{"compound": "rhenium (Re)", "space_group": "P63/mmc", "system": "free-standing (10-10) slab, 1.19 nm thick,, 10 atomic layers, Re termination top and bottom, bulk-truncated d12 = 0.80 Å", "method": "PBEsol + non-self-consistent spin-orbit coupling on rescaled r2SCAN geometries", "g(EF), electronic density of states per atom at the Fermi level [states/(eV atom)]": 0.871}
{"compound": "a-In-Zn-O (cation ratio In:Zn = 1:3)", "system": "O atom (bonded to 2 In and 2 Zn; 1.93 Å from the defect) at an O vacancy (charge +2; the missing O was bonded to 3 In and 1 Zn; nearest metals In at 2.0 Å, Zn at 2.3 Å, In at 2.4 Å, In at 2.7 Å and In at 3.5 Å)", "method": "HSE06 on r2SCAN geometries", "remark": "such values missed their lab check; a learned potential made the glass; includes a lasting rearrangement of the glass", "¹⁷O quadrupolar coupling constant C_Q [MHz]": -2.28}
{"compound": "elemental silicon (Si)", "system": "point defect Rh(Si)", "method": "HSE06", "remark": "unreliable, as a larger cell changes the relaxation energy greatly", "relaxation energy E_rel (electron capture, initial charge +1) [eV]": 0.21}
{"compound": "a-In-Ga-O (cation ratio In:Ga = 1:5)", "system": "O atom (bonded to 3 Ga; 3.13 Å from the defect) at an O vacancy (charge +2; the missing O was bonded to 3 Ga; nearest metals Ga at 2.1 Å, Ga at 2.4 Å, Ga at 3.0 Å, Ga at 3.1 Å and Ga at 3.6 Å)", "method": "LAK on r2SCAN geometries", "remark": "such values missed their lab check; a learned potential made the glass; includes a lasting rearrangement of the glass", "¹⁷O quadrupolar coupling constant C_Q [MHz]": -5.22}
{"compound": "zinc monoxide (ZnO)", "system": "point defect Ru(Zn), charge 0, spin 2, about Cs symmetry, nucleus: Zn with 4 O at 1.96 to 1.97 Å, 3.15 Å from the atom with the most spin, mean of 2 alike", "method": "r2SCAN on HSE06 geometries", "remark": "the isotropic part lacks core polarization", "isotropic hyperfine coupling constant of ⁶⁷Zn [MHz]": -0.85, "b(⁶⁷Zn) (hyperfine convention A∥ = a + 2b) [MHz]": -0.27}
{"compound": "gas-phase reaction Al(CH3CH(CH3)O)(CH3)2 + SiCl(OSiH3)3 → Al(CH3)2Cl + Si(OSiH3)3(OCH(CH3)2)", "system": "second reactant: a molecular model of a chloride; surface modeled: silica", "method": "ωB97X-D3(BJ)", "298 K reaction entropy at 1 bar [J/(mol K)]": -20.6}
{"compound": "V_O + 2F defect close to the Al2O3/GaN(0001) interface", "system": "1.1 Å deep in a-Al2O3 on N-face GaN (000-1), interface 2", "method": "HISS", "remark": "one site in one model; the defect moves or rebonds away from this site; not checked against measurements", "Eb relative to 2 free F atoms (positive if bound), at fixed charge q = 0 [eV]": 10.72, "binding energy vs. 2 free F atoms (bound if > 0), Fermi energy at the centre of the GaN gap [eV]": 10.72, "binding energy vs. 2 free F atoms (bound if > 0), Fermi energy at the conduction-band minimum of GaN [eV]": 10.72}
{"compound": "a-In-Zn-O (cation ratio In:Zn = 1:5)", "system": "Zn atom (bonded to 4 O; 2.39 Å from the defect) at interstitial H (charge +1; as a hydroxyl; nearest metals Zn at 2.4 Å, Zn at 2.5 Å, Zn at 2.5 Å, Zn at 2.6 Å and In at 2.7 Å)", "method": "HSE06 on r2SCAN geometries", "remark": "such values missed their lab check; a learned potential made the glass; the sign means little, as η is near 1", "C_Q(⁶⁷Zn) [MHz]": 19.0}
{"compound": "enol H(hfac) adsorbate on clean Pd(111)", "system": "adsorbed as the whole molecule, 0.95 per square nanometre", "method": "r2SCAN+rVV10", "remark": "this method missed its lab check", "adsorption energy, defined as E(adsorbate/surface) − E(surface) − E(free adsorbate) [eV]": -1.84}
{"compound": "net deposition reaction Ti(C6H6)2 (g) + 1⁄3 Si3H8 (g) -> TiSi (s) + 2 C6H6 (g) + 4⁄3 H2 (g)", "method": "CCSD(T) with measured sublimation enthalpies and rev-vdW-DF2's formation energy of the solid", "ΔH_rxn(298 K) [eV]": -1.72}
{"compound": "beta-carborundum", "system": "C(Si)-B(Si) pair, ground-state configuration in each charge state", "method": "HSE06", "remark": "not checked against measurements", "(+1/0) charge transition level above the VBM at -1.5% hydrostatic volume change [eV]": 0.401, "(+1/0) charge transition level above the VBM at +1.5% hydrostatic volume change [eV]": 0.436, "ε(+1/0) − E_VBM at -2% (001) biaxial strain, lowest-energy orientation [eV]": 0.455, "ε(+1/0) − E_VBM at +2% (001) biaxial strain, lowest-energy orientation [eV]": 0.309, "defect level E(+1/0) − Ev in the most stable orientation, uniaxially stressed along [110] to -1% strain [eV]": 0.346, "defect level E(+1/0) − Ev in the most stable orientation, uniaxially stressed along [110] to +1% strain [eV]": 0.402}
{"compound": "amorphous Ga-Zn oxide (Ga:Zn = 2:1)", "system": "O atom (bonded to 2 Ga and 1 Zn at 1.80 to 2.10 Å) (the higher in coupling of 2 such), defect-free, quenched sample 7", "method": "LAK on r2SCAN geometries", "remark": "such values missed their lab check; a learned potential made the glass", "¹⁷O quadrupolar coupling constant C_Q [MHz]": 4.74}
{"compound": "subsurface fluorine occupying an interstitial position in Mo(100)", "system": "areal fluorine concentration 1.3 nm⁻², lowest-energy configuration with the atom 2.15–4.3 Å below the surface", "method": "rev-vdW-DF2", "lowest of the three vibrational frequencies of F (host atoms fixed) [cm-1]": 361, "F vib. freq. (fixed host, 2nd highest of 3 modes) [cm-1]": 533, "highest of three vibrational eigenfrequencies with only the F atom free to move [cm-1]": 536}
{"compound": "amorphous In-Ga-Zn-O (In:Ga:Zn = 3:1:2)", "system": "O atom (neighbours Zn at 2.03 Å (which has 3 O), In at 2.15 Å (5 O), Zn at 2.16 Å (4 O), In at 2.26 Å (5 O); 2.55 Å from the defect) at an O vacancy holding one H (charge -1; as H on metal; the missing O was bonded to 1 In and 3 Zn; nearest metals Zn at 1.7 Å, Zn at 1.9 Å, In at 2.0 Å, Zn at 2.1 Å and Zn at 3.3 Å)", "method": "r2SCAN", "remark": "not checked against measurements; a learned potential made the glass; it may ionize in a larger cell; metals trap two of the electrons, and in HSE06 such forms are almost never as stable as charge +1; without the cell's charged background, about 0.2 eV higher per unit of positive charge; with the core hole its sign may differ", "initial-state O 1s core-level binding energy shift relative to the O average in the defect-free film [eV]": 0.14, "initial-state oxygen 1s core-electron binding energy minus that of the same atom without the defect [eV]": 0.45}
{"compound": "lone Pd ad-atom on Rh(110)", "method": "transition-state theory on PBEsol", "remark": "the same calculation in r2SCAN+rVV10 missed its lab check on barriers; the prefactor is assumed, and may be tenfold off", "surface exchange rate per path for the adatom at 25 °C [s⁻¹]": 9e-07, "surface exchange rate per path for the adatom at 100 °C [s⁻¹]": 0.0043, "surface exchange rate per path for the adatom at 250 °C [s⁻¹]": 68, "surface exchange rate per path for the adatom at 400 °C [s⁻¹]": 14000}
{"compound": "1L WSe2 covered by amorphous HfO2", "system": "added F atom (bonded to 1 Hf at 1.91 Å; at the interface) at a Se vacancy with added 2 F (charge -2; 1.2 Å into the monolayer WSe2 from the interface) in a stack", "method": "HSE06 on HSE06+D3(BJ) geometries", "remark": "one small model of the interface", "q_IAO(F) in the ground state [e]": -0.51}
{"compound": "reaction Al(iPr-amd)* → Al* + iPr-amd* on Al-terminated Ni2Al3(10-11)", "system": "iPr-amd: N,N'-diisopropylacetamidinate", "method": "harmonic transition-state theory on RPBE//rev-vdW-DF2", "remark": "DFT didn't follow the whole path", "200 °C forward rate constant, log10(k/s⁻¹)": 6.8, "300 °C forward rate constant, log10(k/s⁻¹)": 8.1, "400 °C forward rate constant, log10(k/s⁻¹)": 8.9, "300 °C reverse rate constant per site at unit coverages, log10(k/s⁻¹)": -2.6}
{"compound": "a-Ga-Zn-O (cation ratio Ga:Zn = 5:1)", "system": "Ga atom (bonded to 4 O; 3.62 Å from the defect) at an O vacancy (charge +2; the missing O was bonded to 3 Ga; nearest metals Ga at 2.0 Å, Ga at 2.1 Å, Ga at 2.7 Å, Ga at 2.9 Å and Ga at 3.3 Å)", "method": "r2SCAN", "remark": "not checked against measurements; a learned potential made the glass; includes a lasting rearrangement of the glass; without the cell's charged background, about 0.2 eV higher per unit of positive charge; with the core hole its sign may differ", "initial-state Ga 1s core-level binding energy shift relative to the Ga average in the defect-free film [eV]": 0.03, "initial-state gallium 1s core-electron binding energy minus that of the same atom without the defect [eV]": -0.05}
{"compound": "gallium mononitride (GaN)", "system": "Li(Ga)-Ca(Ga) pair, charge -2, spin 1/2, about Cs symmetry, nucleus: N with 2 Ga at 1.90 Å, 1 Li at 2.07 Å and 1 Ca at 2.19 Å, with the most spin", "method": "HSE06", "isotropic part of the nitrogen-14 hyperfine tensor [MHz]": 28.4, "dipolar hyperfine coupling T of ¹⁴N (A∥ = A_iso + 2T) [MHz]": 37.8, "CQ(¹⁴N) [MHz]": 4.94, "electric field gradient asymmetry parameter": 0.60, "N↑ − N↓ in the atom's Voronoi cell [electrons]": 0.822, "l = 0 projected spin population in the atom's PAW sphere [electrons]": 0.020}
{"compound": "reaction Hf(N(CH3)2)2(NH3)(Cp)* → Hf(N(CH3)2)2(NH2)(Cp)* + H* on Hf/N-terminated HfN(100)", "method": "harmonic transition-state theory on rev-vdW-DF2", "remark": "this method missed its lab check on barriers; the barrier may be too low, as DFT didn't follow the whole path", "200 °C forward rate constant, log10(k/s⁻¹)": 4.4, "300 °C forward rate constant, log10(k/s⁻¹)": 5.9, "400 °C forward rate constant, log10(k/s⁻¹)": 7.0, "300 °C reverse rate constant per site at unit coverages, log10(k/s⁻¹)": -8.0}
{"compound": "initially bare α-Al2O3(0001), after replacing 7.3 O per nm² by S", "system": "reaction O(surface) + H2S(g) → S(surface) + H2O(g), 1.37 nm² cell", "method": "RPA@PBEsol//r2SCAN+rVV10", "remark": "not checked against measurements; a rebuilt layer, which a real surface needn't reach", "mean ΔE_rxn from zero up to this coverage [eV]": 0.74}
{"compound": "amorphous In-Ga-Zn-O (In:Ga:Zn = 1:2:1)", "system": "Ga atom (bonded to 4 O; 3.21 Å from the defect) at an O vacancy (charge +2; the missing O was bonded to 1 In, 1 Ga and 1 Zn; nearest metals Zn at 2.5 Å, In at 2.8 Å, Ga at 2.9 Å, Ga at 3.2 Å and Zn at 3.3 Å)", "method": "r2SCAN", "remark": "such values missed their lab check; a learned potential made the glass", "⁷¹Ga quadrupolar coupling constant C_Q [MHz]": 12.7, "quadrupolar asymmetry parameter ηQ": 0.71}
{"compound": "single In adatom at a close-packed step of Al(100)", "method": "r2SCAN+rVV10", "distance to the nearest Al atom at the step's foot [Å]": 2.94, "magnitude of the Hirshfeld spin moment at the step's foot [μB]": 0.00}
{"compound": "pristine In0.5Ga0.5As(110)", "system": "O atom (bonded to Ru, and to 2 In of the surface) of intact adsorbed RuO4, surface coverage 0.69 nm⁻²", "method": "r2SCAN on r2SCAN+rVV10 geometries", "remark": "the alloy is an ordered stand-in; a bond of the surface opens", "Bader atomic charge q(O) in the electronic ground state [e]": -1.05}
{"compound": "ZrF4 (β polymorph), (100) surface", "system": "ligand transfer F* + AlCl(CH3)2 → CH3* + AlFCl(CH3), which hands CH3 to a top Zr atom (originally bonded to 6 F; already with 1 CH3 in place of as many F), surface unit cell of 1.54 nm²", "method": "rev-vdW-DF2//r2SCAN+rVV10", "remark": "not checked against measurements", "adsorption energy of the reactant in the initial state, negative when bound [eV]": -1.38, "reaction energy to the adsorbed products, referenced to the separated reactants, excluding desorption [eV]": -0.44, "ΔE_rxn (separated reactants → separated products, lowest-energy surface configuration found) [eV]": 0.61}
{"compound": "h-boron nitride", "system": "point defect C(N), net spin moment: 0 μB for charge +1, 1 μB for charge 0", "method": "HSE06", "remark": "such energies were too low in their lab check", "vertical emission energy for radiative electron capture at charge state +1 [eV]": 5.24, "Franck-Condon photoionization energy for hole release from charge +1 [eV]": 0.31}
{"compound": "monoclinic zirconium(IV) oxide", "space_group": "P21/c", "system": "V(O)-Cl(O) pair, charge 0, spin 1/2, on the O site with 3 Zr at a mean 2.09 Å and the O site with 3 Zr at a mean 2.09 Å, about C1 symmetry, nucleus: Zr with 7 O at 2.06 to 2.25 Å, 3.36 Å from the atom with the most spin", "method": "PBEsol on HSE06 geometries", "remark": "hardly checked against measurements for such a metal; the orbital term is left out, and may be large; the isotropic part lacks core polarization", "axial hyperfine parameter b of ⁹¹Zr (defined by A∥ = a + 2b) [MHz]": 0.97}
{"compound": "single-layer GaSe covered by an antiparallel MgBr2 monolayer in the AbbA BaC arrangement", "system": "stacking listed bottom to top, anions in uppercase, layers strained to a common in-plane lattice constant", "method": "rev-vdW-DF2", "remark": "not checked against measurements", "theoretical band-gap energy [eV]": 1.76}
{"compound": "the gas-phase protolysis Ta(CH3)Cl2F2 + HF → TaCl2F3 + CH4", "method": "transition-state theory with Eckart tunneling on ωB97M-V//ωB97X-D3(BJ)", "remark": "this method missed its lab check on rates", "log10 of the high-pressure-limit rate constant (cm³ molecule⁻¹ s⁻¹) at 100 °C": -16.1, "log10 of the high-pressure-limit rate constant (cm³ molecule⁻¹ s⁻¹) at 200 °C": -15.6, "log10 of the high-pressure-limit rate constant (cm³ molecule⁻¹ s⁻¹) at 300 °C": -15.3, "log10 of the high-pressure-limit rate constant (cm³ molecule⁻¹ s⁻¹) at 400 °C": -15.0}
{"compound": "1T-TiS2 monolayer, free-standing, with adjacent upper-face and lower-face S vacancies at minimum separation and one V atom", "method": "r2SCAN+rVV10", "remark": "not checked against measurements; the empty opening is metastable; assumes that the spin changes freely; a lower state that displaces an atom of the sheet isn't counted", "penetration barrier through the sheet from the most stable site [eV]": 1.24}
{"compound": "amorphous In-Ga-Zn-O (In:Ga:Zn = 1:3:6)", "system": "Zn atom (bonded to 4 O; 2.37 Å from the defect) at an O vacancy (charge 0; the missing O was bonded to 1 Ga and 3 Zn; nearest metals Zn at 1.4 Å, Ga at 1.6 Å, Zn at 2.4 Å, Zn at 2.6 Å and Zn at 3.3 Å)", "method": "HSE06 on r2SCAN geometries", "remark": "such values missed their lab check; a learned potential made the glass; includes a lasting rearrangement of the glass", "C_Q(⁶⁷Zn) [MHz]": 15.3}
{"compound": "Mn substituting for Sc at the coincidence interface of Al3Sc(111) with Si-terminated 3C-SiC(111)", "system": "one solute atom per 1.16 nm², matched at 4:13 surface cells, rotated by 13.9°, SiC strained by 4.1% and 4.1%", "method": "PBEsol", "remark": "the same calculation in r2SCAN missed its lab check; an idealized interface, with no sites tried inside the SiC; the conductor would break within itself first", "solute-induced change in the work of separation per solute atom in the Rice-Wang model, solute on the Al3Sc side after fracture (negative = embrittling) [eV]": 0.99}